First-principles data

pristine surface of amorphous InGaZnO4, surface O atom (bonded to Ga and 3 In; 2.9 Å below the adsorbate-free surface's top heavy atom) beside reacted HF (split into F (on In and Zn) and H (on O)), coverage 0.86 per nm² by r2SCAN ΔSCF on r2SCAN+rVV10 geometries (remark: its lab check passed, but had no case like this; one small patch, and a learned potential made the glass; other products may be lower) -> O 1s core ionization energy (relative to the vacuum level of the surface with no adsorbate, calibrated using one experimental peak) 536.44 eV, oxygen 1s core-electron binding energy shift (ΔCEBE) from the same level in the substrate 0.40 eV, initial-state contribution to the O 1s core-level shift relative to the substrate peak 0.50 eV, O 1s final-state shift vs. the substrate line -0.10 eV
hydroxylated (-111) face of monoclinic-phase HfO2 bearing 2.3 terminal and 2.3 bridging OH groups per square nanometer, surface O atom (bonded to H and Hf, and to Zn of the adsorbate; 0.1 Å above the adsorbate-free surface's top heavy atom) beside the adsorbed product of the step O-H* + ZnEt2 → O-ZnEt* + C2H6, coverage 0.76 per nm² by HSE06 ΔSCF on r2SCAN+rVV10 geometries (remark: its lab check passed, but had no case like this; the product may have lower forms) -> O 1s core ionization energy (relative to the vacuum level of the surface with no adsorbate, calibrated using one experimental peak) 536.39 eV, oxygen 1s core-electron binding energy shift (ΔCEBE) from the same level in the substrate 1.19 eV
dehydrated amorphous SiO2 with strained, exposed Si sites and 1.4 free OH/nm², O atom (in C3H5O2; bonded to C) of reacted EtCOOH (split into C3H5O2 (on Si) and H (on O)), coverage 0.69 per nm² by HSE06 ΔSCF on r2SCAN+rVV10 geometries (remark: its lab check passed, but had no case like this; one small patch, and a learned potential made the glass; the surface is metastable, as it has a lower form; other products may be lower) -> O 1s core ionization energy (relative to the vacuum level of the surface with no adsorbate, calibrated using one experimental peak) 538.03 eV, oxygen 1s core-electron binding energy shift (ΔCEBE) from the same level in the substrate -0.13 eV
Si(100)-(2×1) with two H atoms per dimer, one at each end, O atom (in C4H10AlO; bonded to C and Al) of the adsorbed product of the step Si-H* + AlMe2(OiPr) → Si-AlMe(OiPr)* + CH4, coverage 0.85 per nm² by r2SCAN ΔSCF on r2SCAN+rVV10 geometries (remark: its lab check passed, but had no case like this; the product may have lower forms) -> O 1s core ionization energy (relative to the vacuum level of the surface with no adsorbate, calibrated using one experimental peak) 535.78 eV